{"compound": "α-cristobalite SiO2(101) slab with single (Q3) silanols at a coverage of 4.9 nm⁻²", "system": "surface O atom (bonded to Si, and to Ta of the adsorbate; 0.3 Å below the adsorbate-free surface's top heavy atom) beside the adsorbed product of the step O-TaCl4* + BEt3 → O-TaEtCl3* + BEt2Cl (earlier: TaCl5 binds at O-H and loses Cl as HCl), coverage 0.61 × 10¹⁴ cm⁻²", "method": "r2SCAN ΔSCF on r2SCAN+rVV10 geometries", "remark": "its lab check passed, but had no case like this; the product may have lower forms", "O 1s XPS peak position on a binding-energy scale zeroed at the adsorbate-free surface's vacuum level and calibrated with one measured line [eV]": 537.69, "O 1s core-level shift with respect to the substrate line [eV]": -0.28, "O 1s initial-state shift vs. the substrate line [eV]": 0.69, "final-state contribution to the O 1s core-level shift relative to the substrate peak [eV]": -0.97}